Calculations on Y2IrPd3 in R-3m with PET-OMat-S (machine-learned potential) yield a G_Hill of 48.16 GPa, a VRH-averaged elastic modulus E of 128.8 GPa, an elastic modulus C11 of 199.1 GPa, an elastic modulus C12 of 105.3 GPa, an elastic modulus C13 of 87.79 GPa and an elastic modulus C33 of 228.8 GPa.
Calculations on Fe2Co5Ni in I4/mmm with DFT-PBEsol yield a G_Hill of 104.6 GPa, a VRH-averaged elastic modulus E of 272.6 GPa, an elastic modulus C11 of 397.9 GPa, an elastic modulus C12 of 104.7 GPa, an elastic modulus C13 of 192.4 GPa and an elastic modulus C33 of 299.4 GPa.
Calculations on BaCdZnBi2 in Cmc21 with MACE-MPA-0 (machine-learned potential) yield a G_Hill of 9.82 GPa, a VRH-averaged elastic modulus E of 26.74 GPa, an isotropic Poisson ratio (VRH) of 0.362, a longitudinal wave speed cL in a polycrystal of 2.468 km s⁻¹, a transverse acoustic velocity vT in polycrystalline form of 1.148 km s⁻¹ and a Debye temperature from elastic wave velocities of 120.4 K.
Calculations on LiInGeS4 in I-4 with GAM yield a G_Hill of 14.77 GPa, a VRH-averaged elastic modulus E of 37.54 GPa, an elastic modulus C11 of 40.51 GPa, an elastic modulus C12 of 13.45 GPa and an elastic modulus C13 of 24.74 GPa.
With PET-OMat-S (machine-learned potential), we obtain for TiNbCo5Al in Pmm2 a G_Hill of 92.04 GPa, a VRH-averaged elastic modulus E of 237.3 GPa, an isotropic Poisson ratio (VRH) of 0.289, a longitudinal wave speed cL in a polycrystal of 6.297 km s⁻¹, a transverse acoustic velocity vT in polycrystalline form of 3.431 km s⁻¹ and a Debye temperature from elastic wave velocities of 493.9 K.
With PET-MAD-S 1.6 (machine-learned potential), we obtain for zirconium monoboride (ZrB) in Pnma (at the lattice parameters of TiB) a G_Hill of 194.1 GPa, a VRH-averaged elastic modulus E of 487.6 GPa, an isotropic Poisson ratio (VRH) of 0.256, a longitudinal wave speed cL in a polycrystal of 8.625 km s⁻¹, a transverse acoustic velocity vT in polycrystalline form of 4.937 km s⁻¹ and a Debye temperature from elastic wave velocities of 742.5 K.
With PET-OMat-S (machine-learned potential), we obtain for BeHg4Se3S2 in Imm2 a G_Hill of 18.59 GPa, a VRH-averaged elastic modulus E of 49.67 GPa, an isotropic Poisson ratio (VRH) of 0.336, a longitudinal wave speed cL in a polycrystal of 3.263 km s⁻¹, a transverse acoustic velocity vT in polycrystalline form of 1.621 km s⁻¹ and a Debye temperature from elastic wave velocities of 182.6 K.
Calculations on Na3InCl6 in R-3 with DFT-PBEsol yield a G_Hill of 9.83 GPa, a VRH-averaged elastic modulus E of 25.85 GPa, an elastic modulus C11 of 33.95 GPa, an elastic modulus C12 of 16.41 GPa and an elastic modulus C13 of 17.94 GPa.
With PET-OMat-S (machine-learned potential), we obtain for Ca3Ni7SiGe in R-3m (R-3m ordered phase, 100% dissimilar pairs) a G_Hill of 49.64 GPa, a VRH-averaged elastic modulus E of 127.0 GPa, a maximum zone-centre vibrational frequency of the computational cell of 392.0 cm^-1, a relative energy E_rel (reference: R3m ordering) of 0.099 meV atom⁻¹, an isotropic Poisson ratio (VRH) of 0.279 and a longitudinal wave speed cL in a polycrystal of 5.299 km s⁻¹.
With SevenNet-0 (machine-learned potential), we obtain for Mo2Ga3Si in Fdd2 (remark: doubtful: it relaxed to a cell whose proportions differ from the given one's by over 8%) a G_Hill of 26.66 GPa, a VRH-averaged elastic modulus E of 73.42 GPa, an isotropic Poisson ratio (VRH) of 0.377, a longitudinal wave speed cL in a polycrystal of 4.274 km s⁻¹, a transverse acoustic velocity vT in polycrystalline form of 1.900 km s⁻¹ and a Debye temperature from elastic wave velocities of 252.9 K.
Calculations on FeCo2Pd in P4/mmm with MACE-MPA-0 (machine-learned potential) yield a G_Hill of 84.09 GPa, a VRH-averaged elastic modulus E of 217.7 GPa, an elastic modulus C11 of 241.5 GPa, an elastic modulus C12 of 133.6 GPa, an elastic modulus C13 of 145.6 GPa and an elastic modulus C33 of 260.2 GPa.
Calculations on Ag5NiSn2 in R3m with PET-OMat-S (machine-learned potential) yield a G_Hill of 10.16 GPa, a VRH-averaged elastic modulus E of 29.24 GPa, an elastic modulus C11 of 111.7 GPa, an elastic modulus C12 of 75.69 GPa, an elastic modulus C13 of 53.89 GPa and an elastic modulus C33 of 134.4 GPa.